| crystal | space group | case | theory | computed band gap [eV] |
|---|---|---|---|---|
| Ge6SeTe5 | Cm | -2% biaxial strain in the (001) plane | WC | 0.26 |